Simulation summary

| crystal | symmetry | functional | ΔHf [eV/atom] |
|---|---|---|---|
| ordered ZrW0.75Mo1.25 | P-6m2, No. 187 | r2SCAN | -0.10 |
| Ba2LaFe3O8 | P4/mmm | r2SCAN | -2.51 |
| Ca2Y2Bi3 | R-3m | r2SCAN+rVV10 | -0.91 |
| Mg2RhAgSb2 | P-42m | r2SCAN+rVV10 | -0.37 |
| Ca5H2Si2O8 | P21/c | r2SCAN | -2.86 |
| BaLaAlOsSiO3 | P4/nmm, No. 129 | r2SCAN | -2.36 |
| GeSb2O7 | C2/c, No. 15 | r2SCAN | -1.51 |
| NbNi5 | F-43m | r2SCAN | -0.18 |